Calculated properties

Formula & Space group & System & Method & Remark & Result \\
\hline
ordered Hf$_{0.5}$Zr$_{0.5}$O$_{2}$ & Pc, no. 7 & V$_{Hf}$-W$_{Hf}$ pair, polar orthorhombic phase, Hf and Zr in alternate (001) planes, charge -1, spin 1/2, about C1 symmetry, nucleus: O with 1 Hf at 2.12 Å, 1 Zr at 2.15 Å and 1 O at 2.23 Å, with the most spin & HSE06 & this charge is never the stable one & net p spin on the atom (in its PAW sphere) 0.678 electrons \\
Al(CH$_{3}$CH(CH$_{2}$)CH$_{3}$)F$_{2}$/RuAl(110) (Al/Ru-terminated) & - & - & RPBE//rev-vdW-DF2 & the same calculation in rev-vdW-DF2 missed its lab check & adsorption energy (negative if bound) -0.63 eV; formation energy (against Al(s), CH4(g), HF(g) and H2(g)) -0.03 eV \\
reaction Ti(cyclo[CCHCHCHCH])Cl3* → TiCl3* + cyclo[CCHCHCHCH]* on Si-terminated C49-TiSi2(021) (axes a < c < b) & - & - & rev-vdW-DF2 & this method puts whole depositions too far uphill; the surface itself rearranges & reaction energy (each species adsorbed separately) 0.06 eV \\
2H-stacked MoS$_{2}$ (P63/mmc) in which antimony substitutes for 2.08% of the sulfur atoms (impurity density 7.7×10²⁰ cm⁻³) & - & layered bulk crystal, periodic neutral dopants, pristine r2SCAN+rVV10 cell, no SOC & r2SCAN on r2SCAN+rVV10 geometries & not checked against measurements & energy of the conduction valley at K relative to the band edge (undoped host) 0.064 eV; change on doping in the energy of the conduction valley at K relative to the band edge 0.049 eV \\
aqueous cleavage of the Si-N bond of Si(NHSiH$_{3}$)$_{2}$(NH$_{2}$)-NHSiH$_{3}$ (a cluster model of silicon nitride) by the HO$_{2}$⁻ anion with its O-O bond intact & - & 3 additional explicit water molecules, 1 M etchant, associative mechanism & ωB97M-V/C-PCM//B3LYP-D4 & this method missed its lab check & Gibbs energy of the product complex relative to the separated reactants (25 °C) -20.4 kJ/mol \\
amorphous oxide of In and Zn in the atomic ratio 1:5 & - & Zn atom (bonded to 4 O at 1.89 to 2.06 Å), quenched structure 4, no defects & HSE06 on r2SCAN geometries & such values missed their lab check; a learned potential made the glass & quadrupole coupling C_Q of ⁶⁷Zn 31.8 MHz \\
LiF(100) facet & - & ligand transfer F* + ZrCl4 → Cl* + ZrFCl3, which hands Cl to a top Li atom (originally bonded to 5 F), surface area of 1.18 nm² per cell & HSE06-D3(BJ)//r2SCAN+rVV10 & r2SCAN+rVV10 missed its lab check on barriers; a more strongly bound state lies off this path; no saddle was found & overall barrier (largest rise from any state to a later one, desorption included) 1.27 eV \\
elementary step Ta(NH)I$_{4}$* → Ta(HI)NI$_{3}$* on the N termination of ε-TaN(10$\bar{1}$1) & - & - & RPBE//rev-vdW-DF2 & this method puts whole depositions too far uphill & reaction energy (each species adsorbed separately) 1.22 eV \\
gaseous S(NMe2)2 & - & name: bis(dimethylamido)sulfur & binary-encounter-Bethe (BEB) theory on G0W0 levels//ωB97X-D3(BJ) & not checked against measurements & electron-impact ionization rate coefficient (Maxwellian electrons, kT = 2 eV) 8e-16 m³/s; electron-impact ionization rate coefficient (Maxwellian electrons, kT = 3 eV) 5.4e-15 m³/s; electron-impact ionization rate coefficient (Maxwellian electrons, kT = 5 eV) 3.1e-14 m³/s; electron-impact ionization rate coefficient (Maxwellian electrons, kT = 10 eV) 1.5e-13 m³/s \\
amorphous In-Ga-Zn oxide (In:Ga:Zn = 1:2:1) & - & In atom (neighbours O at 2.11, 2.12, 2.17, 2.24 and 2.44 Å; nearest metal Ga at 3.10 Å; 2.47 Å from the defect) at an O vacancy with one H 3.4 Å away (charge 0; as H on metal; the missing O was bonded to 1 In, 2 Ga and 1 Zn; the metals nearest to the vacant site are In at 1.8 Å, Zn at 2.0 Å, Ga at 2.5 Å, Ga at 3.2 Å and Ga at 3.3 Å) & LAK on r2SCAN geometries & not checked against measurements; a learned potential made the glass; the isotropic part lacks core polarization; this form is never the stable one in HSE06 & isotropic ¹¹⁵In hyperfine coupling 41.7 MHz; principal ¹¹⁵In hyperfine value (smallest in size) 40.2 MHz; principal ¹¹⁵In hyperfine value (middle in size) 40.4 MHz; principal ¹¹⁵In hyperfine value (largest in size) 44.5 MHz \\
interstitial hydrogen near the interfaces of Si$_{3}$N$_{4}$ with the two polar faces of GaN & - & 4.9 Å into the GaN from interface 2, the N face, (000-1), of GaN against Si3N4, bonded to 1 N at charge +1, bonded to 3 Ga at charge -1, Fermi level at the VBM of GaN, against H2 molecules & HSE06 & one site in one model; not checked against measurements & formation energy (charge +1) -1.45 eV; formation energy (charge 0) 3.01 eV; formation energy (charge -1) 5.01 eV \\
Pca2_1 Hf$_{0.5}$Zr$_{0.5}$O$_{2}$(001) ferroelectric capacitor with Si-terminated CoSi$_{2}$(001) electrodes under short-circuit boundary conditions & - & 8 cation planes thick, ordered alloy, fluorite-type CoSi2 strained to fit the film, abrupt single-domain model, polarization counted from cubic fluorite, with 1/2 N added for each outermost cation at its top interface, at the bottom electrode & TASK on r2SCAN+rVV10 geometries & the same calculation in r2SCAN+rVV10 missed its lab check; the electrode is strained by up to 5.1%; includes any change in the interface's bonding & change in the electron barrier on polarization switching (pointing away from the electrode minus toward it) -0.11 eV \\